DFT results

Calculations on one Kr atom in hydrogenated amorphous silicon nitride (SiN:H) with 20% H (modelled as Si44N62H26) (at one cell's bottleneck, in a ring of 7 Si and 7 N atoms, centred 1.71 Å from the nearest atom of the undisturbed glass, closest contact Kr to H 2.42 Å, at the transition state) with r2SCAN+rVV10 (remark: the glass is a bond-switching model; bonds of the glass change) yield a net atomic charge on Kr (Bader) of -0.02 e, a largest atomic displacement u_max (glass atoms only) of 1.31 Å and a host strain energy of 1.79 eV.